Task: estimate the r²SCAN ΔSCF on r²SCAN+rVV10 geometries result for a C atom (in C2H7OSi; bonded to 3 H and Si; one of 2 alike) of reacted SiMe3(OH) (split into C2H7OSi (on Al and O) and CH3 (on Al)) on clean α-Al$_2$O$_3$(0001) (coverage 0.73 per nm²) (remark: its lab check passed, but had no case like this; other products may be lower).
Answer: C 1s BE (vs. E$_{vac}$ of the adsorbate-free surface, one-point calibration to experiment) 289.49 eV

Task: estimate the HSE06 ΔSCF on r²SCAN+rVV10 geometries result for a C atom (in C9H22N3, which has no bond to the surface; bonded to 3 N) of reacted N,N'-diisopropyl-N'',N''-dimethylguanidine (turned into C9H22N3 (with H from the slab, with no bond to the surface)) on (101) surface of α-cristobalite SiO$_2$ with a single-silanol density of 4.9 nm⁻² (coverage 0.61 per nm²) (remark: its lab check passed, but had no case like this; other products may be lower).
Answer: C 1s BE (vs. E$_{vac}$ of the adsorbate-free surface, one-point calibration to experiment) 294.41 eV

Q: What does r²SCAN ΔSCF on r²SCAN+rVV10 geometries give for a C atom (bonded to H, C and N; 2.6 Å above the adsorbate-free surface's top heavy atom) of intact adsorbed imidazole on HfO$_2$(-111) (monoclinic, hydroxylated, 2.3 terminal OH nm⁻² + 2.3 bridging OH nm⁻²) (coverage 0.76 per nm²) (remark: its lab check passed, but had no case like this)?
A: The C 1s BE (vs. E$_{vac}$ of the adsorbate-free surface, one-point calibration to experiment) is 291.66 eV.

Task: estimate the r²SCAN ΔSCF on r²SCAN+rVV10 geometries result for a C atom (in C5H4; bonded to 2 C, and to 3 Ru of the surface) of the adsorbed product of the step C5H5* → C5H4* + H* (earlier: Cp is adsorbed alone) on clean (0001) surface of ruthenium (coverage 0.99 per nm²) (remark: its lab check passed, but had no case like this; the product may have lower forms).
Answer: BE(C 1s) relative to the Fermi edge with single-line experimental calibration 283.73 eV

Task: estimate the PBEsol ΔSCF on r²SCAN+rVV10 geometries result for a C atom (in CH3; bonded to 3 H, and to 3 Mo of the surface) of the adsorbed product of the step SiMe3* → SiMe2* + Me* (earlier: SiMe3(NMe2) dissociates at its bond to NMe2) on bare Mo(110) (coverage 0.89 per nm²) (remark: its lab check passed, but had no case like this; the product may have lower forms).
Answer: BE(C 1s) relative to the Fermi edge with single-line experimental calibration 284.38 eV

Task: estimate the PBEsol ΔSCF on r²SCAN+rVV10 geometries result for a C atom (in CH3; bonded to 3 H, and to Si of the surface; 1.9 Å above the adsorbate-free surface's top heavy atom) of reacted GaMe3 (split into CH3Ga (on Ni and Si) and 2 × CH3 (on Si)) on bare Pnma-NiSi(010) (shortest cell edge along b) (coverage 0.89 per nm²) (remark: its lab check passed, but had no case like this; the thin slab distorts; the surface is metastable, as it has a lower form; other products may be lower).
Answer: BE(C 1s) relative to the Fermi edge with single-line experimental calibration 283.56 eV

Q: What does RPBE ΔSCF on r²SCAN+rVV10 geometries give for a C atom (in CO; bonded to O, and to Ir of the surface; one of 2 alike) of the adsorbed product of the step W(CO)5* → W(CO)4* + CO* (earlier: W(CO)6 dissociates at its bond to CO) on clean (111) surface of iridium (coverage 0.98 per nm²) (remark: its lab check passed, but had no case like this; the product may have lower forms)?
A: The BE(C 1s) relative to the Fermi edge with single-line experimental calibration is 285.95 eV.